DFT results

Q: What does HISS give for NiPt5Fe2 (space group I4/mmm) (-3.6% biaxial strain in the (001) plane)?
A: The magnetic moment is 1.3 μ_B/atom.

Q: What does HSE06 give for Gd3RhZn2 intermetallic (space group P4/mmm, No. 123)?
A: The magnetic moment is 3.7 μ_B/atom.